{"formula": "WC-type VN", "sg": "P-6m2", "xc": "derived from the RPA on formation and cohesion (on PBEsol's orbitals)", "RPA-calculated energy of formation per atom of nitrogen [eV]": -2.32}
{"formula": "Li₂SrCu₂N₂", "sg": "I4₁/amd, no. 141", "xc": "derived from the RPA on formation and cohesion (on PBEsol's orbitals)", "RPA-calculated energy of formation per atom of nitrogen [eV]": -1.34}
{"formula": "LiCaN", "sg": "Pnma, no. 62", "xc": "derived from the RPA on formation and cohesion (on PBEsol's orbitals)", "RPA-calculated energy of formation per atom of nitrogen [eV]": -2.09}
{"formula": "Li4CrN3", "sg": "C2/m", "xc": "derived from the RPA on formation and cohesion (on PBEsol's orbitals)", "RPA-calculated energy of formation per atom of nitrogen [eV]": -1.71}